{"formula": "ordered Sr0.5Ca0.5SnO3", "sg": "P4/mmm, tetragonal", "xc": "DFT (PBE)", "formation energy [eV atom⁻¹]": -2.10}
{"formula": "HfSnSiGeO8", "sg": "I-4m2, tetragonal", "xc": "DFT (PBEsol)", "formation energy [eV atom⁻¹]": -2.42}